Computed values

an extra S atom in amorphous Ti37Al27C36, mean over cells, most stable site half filled in equilibrium with ideal triplet S2 gas / RPBE on rescaled r2SCAN geometries (remark: not checked against measurements; a site's energy may be too low, if the glass itself settled; a cell of the glass isn't fully settled; a most stable site has a host atom moved to another place, and a lower one may have been missed; the glass itself settled at a site, which makes this unsure; a learned potential made the glass) / base-10 logarithm of the gas pressure in bar at 25 °C -46.9 / base-10 logarithm of the gas pressure in bar at 100 °C -35.5 / base-10 logarithm of the gas pressure in bar at 400 °C -15.3
an extra S atom in amorphous Ti35Si22N43, mean over cells, most stable site half filled in equilibrium with ideal triplet S2 gas / RPBE on rescaled r2SCAN geometries (remark: not checked against measurements; a site's energy may be too low, if the glass itself settled; a most stable site has a host atom moved to another place, and a lower one may have been missed; the glass itself settled at a site, which makes this unsure; a learned potential made the glass) / base-10 logarithm of the gas pressure in bar at 25 °C -47.0 / base-10 logarithm of the gas pressure in bar at 100 °C -35.6 / base-10 logarithm of the gas pressure in bar at 400 °C -15.5
one bromine atom introduced into the amorphous WN structure, average over structural realizations, fractional occupancy 0.5 at the lowest-energy site, at equilibrium in an ideal Br$_{2}$ atmosphere / RPBE on rescaled r2SCAN geometries (remark: not checked against measurements; a site's energy may be too low, if the glass itself settled; a most stable site has a host atom moved to another place, and a lower one may have been missed; the glass itself settled at a site, which makes this unsure; a learned potential made the glass) / base-10 logarithm of the gas pressure in bar at 25 °C 40.5 / base-10 logarithm of the gas pressure in bar at 100 °C 34.3 / base-10 logarithm of the gas pressure in bar at 400 °C 23.1